First-principles data

* single Fe adatom at a close-packed step on vicinal Ir(100): transition-state theory on PBEsol with r2SCAN+rVV10's prefactor (remark: the same calculation in r2SCAN+rVV10 missed its lab check on barriers; the prefactor is assumed, and may be tenfold off) interlayer mass-transport rate per path, exchange mechanism, downward, at 25 °C 2.7e-16 s⁻¹, interlayer mass-transport rate per path, exchange mechanism, downward, at 100 °C 1.3e-10 s⁻¹, interlayer mass-transport rate per path, exchange mechanism, downward, at 250 °C 0.00036 s⁻¹, interlayer mass-transport rate per path, exchange mechanism, downward, at 400 °C 1.4 s⁻¹